{"compound": "NdPtSn", "space_group": "Pnma", "system": "(101) surface", "method": "RPBE", "energy of hydrogen adsorption with the revised Perdew–Burke–Ernzerhof (RPBE) functional [eV]": -0.40, "RPBE Ead(CH3) [eV]": 0.76, "difference in adsorption energy (H minus CH3) calculated with the RPBE functional [eV]": -1.16}